First-principles data

β-In₂Se₃ [No. 166], (0001) plane strained biaxially by +3%, remaining dimensions unchanged by PBE+D3(BJ) => strain energy 16.30 meV per atom, direction-averaged in-plane stress σip (positive for tension) 3.542 GPa
tetragonal SnSi₂Ge₃ [No. 119], [100]–[001] shear strain: +3.6% by MACE-MPA-0 (machine-learned potential) => strain energy 3.272 meV per atom, shearing stress 1.224 GPa
orthorhombic MoW₂O₉ [No. 65], biaxially strained by +2% in the (010) plane by GGA-PBE (remark: doubtful) => strain energy 16.24 meV per atom
tetragonal BiY₂O₂ [No. 139], biaxially strained by -0.75% in the (001) plane by DFT-LDA => strain energy 1.398 meV per atom, direction-averaged in-plane stress σip (positive for tension) -1.605 GPa
matlockite-type BaFCl [P4/nmm], +1.6% biaxial strain in the (001) plane by PET-OMat-S (machine-learned potential) => strain energy 2.034 meV per atom, direction-averaged in-plane stress σip (positive for tension) 0.804 GPa
monoclinic Mo₇W [No. 10], biaxially strained by -2.4% in the (100) plane by EAM (force field) => strain energy 26.32 meV per atom, direction-averaged in-plane stress σip (positive for tension) -11.33 GPa
rock-salt LiH, uniaxially strained by -3% along [110] by r²SCAN => strain energy 2.344 meV per atom, uniaxial stress (+ tensile, − compressive) -3.209 GPa
rhombohedral ZnMg₃O₄ [No. 166], biaxially strained by -1% in the (0001) plane by SevenNet-0+D3(BJ) (machine-learned potential) => strain energy 1.971 meV per atom, direction-averaged in-plane stress σip (positive for tension) -3.413 GPa
monoclinic Al₈C₃Si₃ [No. 8], biaxially strained by -2% in the (001) plane by PET-OMat-S (machine-learned potential) => strain energy 7.439 meV per atom, direction-averaged in-plane stress σip (positive for tension) -3.789 GPa
orthorhombic Mo₅WNb [No. 42], uniaxially strained by -1.6% along [001] by PET-OMAD-S (machine-learned potential) => strain energy 2.724 meV per atom, uniaxial stress (+ tensile, − compressive) -3.549 GPa
SnGe [Imm2], -1% biaxial strain in the (010) plane by r²SCAN => strain energy 2.009 meV per atom, direction-averaged in-plane stress σip (positive for tension) -1.127 GPa
GeSi2O6 [C222], +2% biaxial strain in the (100) plane by rigid-ion Morse (force field) => strain energy 7.167 meV per atom, direction-averaged in-plane stress σip (positive for tension) 3.865 GPa
orthorhombic MoW [No. 65], biaxially strained by -2% in the (010) plane by EAM (force field) => strain energy 21.57 meV per atom, direction-averaged in-plane stress σip (positive for tension) -11.25 GPa
W3Se5S, sheet, +1% biaxial strain in its plane by PET-OMat-S (machine-learned potential) => strain energy 2.753 meV per atom, mean in-plane 2D stress (positive = tensile) 1.375 N/m
Fe2P-type BaCl₂, uniaxially strained by -1.5% along [112̄0] by PBE+D3 => strain energy 0.763 meV per atom, uniaxial stress (+ tensile, − compressive) -0.544 GPa
rhombohedral Zn₅S₃Se₂ [No. 160], uniaxially strained by -2% along [11̄00] by PET-MAD-S 1.6 (machine-learned potential) => strain energy 2.320 meV per atom, uniaxial stress (+ tensile, − compressive) -1.766 GPa
MnFeGe2 [P6/mmm], +0.5% biaxial strain in the (0001) plane by PET-OMat-S (machine-learned potential) => strain energy 0.729 meV per atom, direction-averaged in-plane stress σip (positive for tension) 1.593 GPa
Bi2AuCuS4 [Pm], +1.5% biaxial strain in the (001) plane, other dimensions held by MACE-MPA-0 (machine-learned potential) => strain energy 4.222 meV per atom, direction-averaged in-plane stress σip (positive for tension) 1.853 GPa
orthorhombic NbCr₃Ta₂C₆ [No. 47], uniaxially strained by +1.5% along [010] by PET-OMat-S (machine-learned potential) => strain energy 3.359 meV per atom, uniaxial stress (+ tensile, − compressive) 6.625 GPa
monoclinic Co₂TiZrSi₄ [No. 6], biaxially strained by +2% in the (100) plane by CHGNet 0.3.0 (machine-learned potential) => strain energy 3.733 meV per atom, direction-averaged in-plane stress σip (positive for tension) 2.132 GPa
TiPbCl₃I₃, nanosheet, in-plane strain: +1.6%, biaxial by WC => strain energy 0.981 meV per atom, mean in-plane 2D stress (positive = tensile) 0.175 N/m
orthorhombic Ru₂SrBaO₆ [No. 44], biaxially strained by +1.6% in the (001) plane by MACE-MPA-0 (machine-learned potential) => strain energy 4.743 meV per atom, direction-averaged in-plane stress σip (positive for tension) 3.587 GPa
cotunnite-type CaF₂, uniaxially strained by -1% along [010] by PET-OMat-S (machine-learned potential) => strain energy 0.368 meV per atom, uniaxial stress (+ tensile, − compressive) -0.898 GPa
zinc-blende GaN [No. 216], under uniaxial strain of +2.25% in the [111] direction, other dimensions fixed by Tersoff (force field) => strain energy 6.650 meV per atom, uniaxial stress (+ tensile, − compressive) 8.212 GPa
rhombohedral ZrTaSi₂ [No. 166], biaxially strained by -1% in the (0001) plane by WC (remark: doubtful: it includes the strain energy of another functional's geometry) => strain energy 1.544 meV per atom
HfSrTe₆, nanosheet, in-plane strain: +1%, biaxial by MACE-MPA-0 (machine-learned potential) => strain energy 2.091 meV per atom, mean in-plane 2D stress (positive = tensile) 1.376 N/m
orthorhombic NiPtSi₂ [No. 31], (100) plane strained biaxially by +1.6%, remaining dimensions unchanged by MACE-MPA-0 (machine-learned potential) => strain energy 7.733 meV per atom, direction-averaged in-plane stress σip (positive for tension) 5.351 GPa
orthorhombic Sn₂Cu₃Ag₃ [No. 25], (001) plane strained biaxially by +2%, remaining dimensions unchanged by MACE-MPA-0 (machine-learned potential) => strain energy 6.890 meV per atom, direction-averaged in-plane stress σip (positive for tension) 3.034 GPa
zinc-blende GaBi [F-43m], +1.6% uniaxial strain along [001], other dimensions held by r²SCAN => strain energy 1.590 meV per atom, uniaxial stress (+ tensile, − compressive) 0.984 GPa
orthorhombic ScInN₂ [No. 33], uniaxially strained by +1.2% along [100] by GGA-PBEsol => strain energy 0.753 meV per atom, uniaxial stress (+ tensile, − compressive) 1.387 GPa
orthorhombic SiO₂ [No. 33], biaxially strained by -1.5% in the (001) plane by PET-MAD-S 1.6 (machine-learned potential) => strain energy 1.366 meV per atom, direction-averaged in-plane stress σip (positive for tension) -0.930 GPa
C [Fd-3m], -2% uniaxial strain along [001] by GGA-PBE => strain energy 7.682 meV per atom, uniaxial stress (+ tensile, − compressive) -20.78 GPa